binary-encounter-Bethe (BEB) theory on Hartree-Fock orbitals with an ωB97M-V threshold predicts that gaseous SnH2(OH)2 (name: dihydridodihydroxotin) (remark: not checked against measurements) has a maximum total electron ionization cross section σ$_{max}$ of 7.65 Å² and a position of the maximum in the electron ionisation cross-section of 80 eV.

binary-encounter-Bethe (BEB) theory on Hartree-Fock orbitals with an ωB97M-V threshold predicts that gaseous Ga(SiH3) (name: (silyl)gallium) (remark: not checked against measurements) has a maximum total electron ionization cross section σ$_{max}$ of 8.66 Å² and a position of the maximum in the electron ionisation cross-section of 55 eV.